Simulation summary

Compound & System & Functional & Remark & Result \\
\hline
amorphous In-Ga oxide (In:Ga = 2:1) & O atom (bonded to 3 In; 1.67 Å from the defect) at interstitial H (charge +1; as a hydroxyl; nearest metals In at 2.3 Å, In at 2.6 Å, In at 2.7 Å, In at 2.7 Å and Ga at 3.0 Å) & r2SCAN meta-GGA & not checked against measurements; a learned potential made the glass; without the cell's charged background, about 0.2 eV higher per unit of positive charge; with the core hole its sign may differ & initial-state O 1s binding-energy shift (relative to its element's mean in the defect-free film) -0.24 eV; initial-state O 1s binding-energy shift (relative to the same atom without the defect) 0.34 eV \\
non-crystalline In-Zn oxide of metal composition In:Zn = 1:1 & O atom (bonded to 2 In and 2 Zn; 2.71 Å from the defect) at interstitial H (charge -1; as H on metal; nearest metals Zn at 1.6 Å, Zn at 1.6 Å, In at 2.9 Å, In at 2.9 Å and In at 3.2 Å) & r2SCAN meta-GGA & not checked against measurements; a learned potential made the glass; usually not the lowest form at this charge; includes a lasting rearrangement of the glass; without the cell's charged background, about 0.2 eV higher per unit of positive charge; with the core hole its sign may differ & initial-state O 1s binding-energy shift (relative to its element's mean in the defect-free film) -0.41 eV; initial-state O 1s binding-energy shift (relative to the same atom without the defect) -0.29 eV \\
non-crystalline In-Ga oxide of metal composition In:Ga = 1:5 & O atom (bonded to 2 In and 1 Ga; 2.59 Å from the defect) at an O vacancy (charge +2; the missing O was bonded to 1 In and 2 Ga; nearest metals Ga at 2.1 Å, Ga at 2.3 Å, In at 2.4 Å, Ga at 3.1 Å and Ga at 3.2 Å) & r2SCAN meta-GGA & not checked against measurements; a learned potential made the glass; includes a lasting rearrangement of the glass; without the cell's charged background, about 0.2 eV higher per unit of positive charge; with the core hole its sign may differ & initial-state O 1s binding-energy shift (relative to its element's mean in the defect-free film) 0.08 eV; initial-state O 1s binding-energy shift (relative to the same atom without the defect) 0.37 eV \\
amorphous In-Ga-Zn oxide (In:Ga:Zn = 2:1:3) & O atom (bonded to 1 In and 3 Zn; 3.48 Å from the defect) at interstitial H (charge +1; as a hydroxyl; nearest metals Zn at 2.2 Å, Zn at 2.4 Å, Zn at 2.4 Å, Zn at 2.5 Å and Zn at 3.2 Å) & r2SCAN meta-GGA & not checked against measurements; a learned potential made the glass; includes a lasting rearrangement of the glass; without the cell's charged background, about 0.2 eV higher per unit of positive charge; with the core hole its sign may differ & initial-state O 1s binding-energy shift (relative to its element's mean in the defect-free film) 0.10 eV; initial-state O 1s binding-energy shift (relative to the same atom without the defect) 0.04 eV \\
non-crystalline Ga-Zn oxide of metal composition Ga:Zn = 1:2 & O atom (neighbours Zn at 1.83 Å (which has 3 O), Zn at 1.90 Å (4 O), Zn at 1.98 Å (4 O); 2.98 Å from the defect) at an O vacancy (charge +2; the missing O was bonded to 4 Zn; nearest metals Zn at 1.9 Å, Zn at 2.1 Å, Zn at 2.4 Å, Zn at 3.0 Å and Zn at 3.3 Å) & r2SCAN meta-GGA & not checked against measurements; a learned potential made the glass; without the cell's charged background, about 0.2 eV higher per unit of positive charge; with the core hole its sign may differ & initial-state O 1s binding-energy shift (relative to its element's mean in the defect-free film) -0.63 eV; initial-state O 1s binding-energy shift (relative to the same atom without the defect) -0.88 eV \\
amorphous oxide with a metal composition of In:Ga:Zn = 1:4:1 & O atom (bonded to 1 In, 1 Ga and 2 Zn; 2.58 Å from the defect) at interstitial H (charge -1; as H on metal; nearest metals Ga at 1.7 Å, Zn at 1.9 Å, Zn at 2.6 Å, Ga at 3.1 Å and Ga at 3.3 Å) & r2SCAN meta-GGA & not checked against measurements; a learned potential made the glass; usually not the lowest form at this charge; without the cell's charged background, about 0.2 eV higher per unit of positive charge; with the core hole its sign may differ & initial-state O 1s binding-energy shift (relative to its element's mean in the defect-free film) -0.21 eV; initial-state O 1s binding-energy shift (relative to the same atom without the defect) -0.04 eV \\
Ga₂O₃ in the amorphous phase & O atom (bonded to 3 Ga; 3.09 Å from the defect) at an O vacancy holding two H (charge 0; as two H on metals; the missing O was bonded to 3 Ga; nearest metals Ga at 1.7 Å, Ga at 2.1 Å, Ga at 2.9 Å, Ga at 3.2 Å and Ga at 3.5 Å) & r2SCAN meta-GGA & not checked against measurements; a learned potential made the glass; with the core hole its sign may differ & initial-state O 1s binding-energy shift (relative to its element's mean in the defect-free film) -0.06 eV; initial-state O 1s binding-energy shift (relative to the same atom without the defect) 0.05 eV \\
amorphous oxide with a metal composition of In:Ga:Zn = 2:3:1 & O atom (bonded to 2 Ga and 1 Zn; to 2 Ga without the defect; 2.88 Å from the defect) at an O vacancy holding one H (charge -1; as H on metal; the missing O was bonded to 1 In, 2 Ga and 1 Zn; nearest metals Ga at 1.6 Å, Ga at 1.8 Å, Zn at 2.5 Å, In at 2.8 Å and Ga at 3.3 Å) & r2SCAN meta-GGA & not checked against measurements; a learned potential made the glass; metals trap two of the electrons, and in HSE06 such forms are almost never as stable as charge +1; without the cell's charged background, about 0.2 eV higher per unit of positive charge; with the core hole its sign may differ & initial-state O 1s binding-energy shift (relative to its element's mean in the defect-free film) 0.16 eV; initial-state O 1s binding-energy shift (relative to the same atom without the defect) 0.10 eV \\
amorphous In-Zn oxide (In:Zn = 1:2) & O atom (bonded to 1 In and 2 Zn; 3.57 Å from the defect) at an O vacancy (charge 0; the missing O was bonded to 2 In and 2 Zn; nearest metals In at 1.8 Å, Zn at 1.8 Å, Zn at 2.5 Å, In at 2.7 Å and Zn at 3.1 Å) & r2SCAN meta-GGA & not checked against measurements; a learned potential made the glass; with the core hole its sign may differ & initial-state O 1s binding-energy shift (relative to its element's mean in the defect-free film) -0.24 eV; initial-state O 1s binding-energy shift (relative to the same atom without the defect) -0.23 eV \\
amorphous oxide with a metal composition of In:Ga:Zn = 1:3:2 & O atom (bonded to 1 Ga and 3 Zn; 2.91 Å from the defect) at an O vacancy holding two H (charge 0; as two H on metals; the missing O was bonded to 1 Ga and 3 Zn; nearest metals Zn at 1.7 Å, Zn at 2.0 Å, Ga at 2.3 Å, Zn at 2.9 Å and Ga at 3.2 Å) & r2SCAN meta-GGA & not checked against measurements; a learned potential made the glass; with the core hole its sign may differ & initial-state O 1s binding-energy shift (relative to its element's mean in the defect-free film) 0.62 eV; initial-state O 1s binding-energy shift (relative to the same atom without the defect) 0.26 eV \\
InGaZnO₄ in the amorphous phase & O atom (bonded to 1 In, 1 Ga and 2 Zn; 3.51 Å from the defect) at interstitial H (charge +1; as a hydroxyl; nearest metals Zn at 2.6 Å, In at 2.6 Å, Ga at 2.6 Å, In at 2.7 Å and Zn at 2.8 Å) & r2SCAN meta-GGA & not checked against measurements; a learned potential made the glass; includes a lasting rearrangement of the glass; without the cell's charged background, about 0.2 eV higher per unit of positive charge; with the core hole its sign may differ & initial-state O 1s binding-energy shift (relative to its element's mean in the defect-free film) 0.21 eV; initial-state O 1s binding-energy shift (relative to the same atom without the defect) 0.05 eV \\
non-crystalline Ga-Zn oxide of metal composition Ga:Zn = 5:1 & O atom (neighbours Ga at 1.82 Å (which has 4 O), Ga at 1.91 Å (5 O), Ga at 2.01 Å (6 O)), defect-free, quenched sample 7 & r2SCAN meta-GGA & not checked against measurements; a learned potential made the glass & initial-state O 1s binding-energy shift (relative to its element's mean in the defect-free film) -0.52 eV \\
amorphous Ga-Zn oxide (Ga:Zn = 1:5) & O atom (bonded to 4 Zn; 3.68 Å from the defect) at interstitial H (charge -1; as a hydroxyl; nearest metals Zn at 2.3 Å, Zn at 2.3 Å, Zn at 2.4 Å, Zn at 2.4 Å and Zn at 2.5 Å) & r2SCAN meta-GGA & not checked against measurements; a learned potential made the glass; it may ionize in a larger cell; metals trap two of the electrons, and in HSE06 such forms are almost never as stable as charge +1; includes a lasting rearrangement of the glass; without the cell's charged background, about 0.2 eV higher per unit of positive charge; with the core hole its sign may differ & initial-state O 1s binding-energy shift (relative to its element's mean in the defect-free film) 0.29 eV; initial-state O 1s binding-energy shift (relative to the same atom without the defect) -0.14 eV \\
amorphous oxide with a metal composition of In:Ga:Zn = 3:1:1 & O atom (bonded to 2 In and 1 Zn; 3.50 Å from the defect) at an O vacancy (charge +2; the missing O was bonded to 2 In, 1 Ga and 1 Zn; nearest metals Zn at 2.3 Å, In at 2.5 Å, In at 2.7 Å, Ga at 2.9 Å and In at 3.1 Å) & r2SCAN meta-GGA & not checked against measurements; a learned potential made the glass; without the cell's charged background, about 0.2 eV higher per unit of positive charge; with the core hole its sign may differ & initial-state O 1s binding-energy shift (relative to its element's mean in the defect-free film) -0.43 eV; initial-state O 1s binding-energy shift (relative to the same atom without the defect) 0.16 eV \\
amorphous oxide with a metal composition of In:Ga:Zn = 5:1:6 & O atom (bonded to 2 In and 1 Zn; 3.64 Å from the defect) at an O vacancy (charge 0; the missing O was bonded to 3 In and 1 Zn; nearest metals Zn at 1.6 Å, In at 2.1 Å, In at 2.3 Å, In at 2.8 Å and In at 2.9 Å) & r2SCAN meta-GGA & not checked against measurements; a learned potential made the glass; with the core hole its sign may differ & initial-state O 1s binding-energy shift (relative to its element's mean in the defect-free film) -0.36 eV; initial-state O 1s binding-energy shift (relative to the same atom without the defect) -0.07 eV \\
non-crystalline In-Zn oxide of metal composition In:Zn = 5:1 & O atom (bonded to 3 In; 2.85 Å from the defect) at interstitial H (charge +1; as a hydroxyl; nearest metals In at 2.5 Å, In at 2.6 Å, In at 2.7 Å, In at 2.8 Å and Zn at 2.9 Å) & r2SCAN meta-GGA & not checked against measurements; a learned potential made the glass; without the cell's charged background, about 0.2 eV higher per unit of positive charge; with the core hole its sign may differ & initial-state O 1s binding-energy shift (relative to its element's mean in the defect-free film) -0.13 eV; initial-state O 1s binding-energy shift (relative to the same atom without the defect) -0.03 eV \\